crystal & case & functional & remark & result \\
\hline
interstitial H near the interface of SiO2 on the polar faces of Al0.25Ga0.75N & 3.4 Å into the Al0.25Ga0.75N from interface 1, the metal face, (0001), of Al0.25Ga0.75N against SiO2, bonded to 1 N at charge +1, bonded to 2 Al + 1 Ga at charge -1 & r²SCAN & one site in one model; its depth differs with its charge; the same calculation in HSE06 missed its lab check & transition level above valence band of Al0.25Ga0.75N (+1/-1) 2.21 eV \\
nitrogen dangling bond with two Ga neighbours and one Al neighbour plus an added F atom, near the interface of Si3N4 grown on the polar faces of Al0.25Ga0.75N & depth 1.1 Å in the Al0.25Ga0.75N, N-polar (000-1) face against Si3N4, interface 2 & r²SCAN & one site in one model; a metastable level in HSE06; a lower structure may be missing; the carrier is trapped on other atoms nearby; the same calculation in HSE06 missed its lab check & transition level above valence band of Al0.25Ga0.75N (+1/0) 0.88 eV \\